[r2SCAN+rVV10] hexagonal NbSi2(10-11)/orthorhombic BeSiN2(010): shortest distance across = 1.78 Å, interface dipole = 0.07 eV
[r2SCAN+rVV10] cubic Cu3Au(100)/orthorhombic InGaN2(010) [wurtzite (10-10)]: shortest distance across = 1.94 Å, interface dipole = 0.07 eV
[r2SCAN+rVV10] tetragonal Ti5Si4(001)/tetragonal BaHI(001): shortest distance across = 3.02 Å, interface dipole = 0.37 eV
[r2SCAN+rVV10] monoclinic Pt5Se4(001)/perovskite KMgH3(110): shortest distance across = 1.64 Å, interface dipole = 1.79 eV
[r2SCAN+rVV10] Pm-3m TbHg(100) on I-4 ZnIn2Se4(100): shortest distance across = 2.77 Å, interface dipole = -1.69 eV
[r2SCAN+rVV10] tetragonal Mn2Au(001)/trigonal SnSe2(0001): shortest distance across = 2.43 Å, interface dipole = -1.70 eV
[r2SCAN+rVV10] hexagonal Cr2AlC(0001)/hexagonal BN(0001): shortest distance across = 2.10 Å, interface dipole = 1.40 eV
[r2SCAN+rVV10] orthorhombic PtSi(100)/cubic GaP(110): shortest distance across = 2.21 Å, interface dipole = 0.31 eV
[r2SCAN+rVV10] tetragonal ZrAl3(001)/tetragonal KN3(112): shortest distance across = 2.31 Å, interface dipole = 2.28 eV
[r2SCAN+rVV10] Fm-3m CaF2(111) on I-42d SiO2(110): shortest distance across = 1.60 Å
[r2SCAN+rVV10] cubic TiN(100)/hexagonal BN(0001): shortest distance across = 3.30 Å, interface dipole = 0.39 eV
[r2SCAN+rVV10] bcc Mo(110)/monoclinic BeP2(11-1): shortest distance across = 2.41 Å, interface dipole = -0.04 eV
[r2SCAN+rVV10] P21/c Pt5Se4(001) on I-42d MgGeAs2(110): shortest distance across = 2.41 Å, interface dipole = 0.69 eV
[r2SCAN+rVV10] P63/mmc AuSn(10-11) on P-4m2 Ga2AsP(100) [zincblende (110)]: shortest distance across = 2.39 Å, interface dipole = -0.28 eV
[r2SCAN+rVV10] Cmcm BaPd(010) on Pa-3 ZnSe2(100): shortest distance across = 2.49 Å, interface dipole = -3.10 eV
[r2SCAN+rVV10] rhombohedral Ti8C5(0001)/rhombohedral MoS2(0001): shortest distance across = 2.43 Å, interface dipole = -0.34 eV
[r2SCAN+rVV10] rhombohedral NdAlO3(01-12)/hexagonal GaN(11-20): shortest distance across = 1.86 Å
[r2SCAN+rVV10] Fm-3m NdSb(100) on Pm-3m RbAu(100): shortest distance across = 2.81 Å, interface dipole = -0.28 eV
[r2SCAN+rVV10] I41md TaP(103) on Ia-3 Lu2O3(110): shortest distance across = 2.03 Å, interface dipole = 2.43 eV
[r2SCAN+rVV10] NiAs-type RhTe(10-11)/rhombohedral MgCN2(11-20): shortest distance across = 2.18 Å, interface dipole = 0.60 eV
[r2SCAN+rVV10] rhombohedral Bi(01-12)/monoclinic ZnWO4(010): shortest distance across = 3.30 Å, interface dipole = -0.25 eV
[r2SCAN+rVV10] cubic Ca(110)/chalcopyrite AgGaTe2(101): shortest distance across = 2.79 Å, interface dipole = -1.35 eV
[r2SCAN+rVV10] tetragonal Ti5Te4(100)/ferroelectric orthorhombic HfO2(110): shortest distance across = 1.97 Å, interface dipole = 1.42 eV
[r2SCAN+rVV10] tetragonal PdHg(101)/orthorhombic Ag2SO4(001): shortest distance across = 2.32 Å, interface dipole = -0.74 eV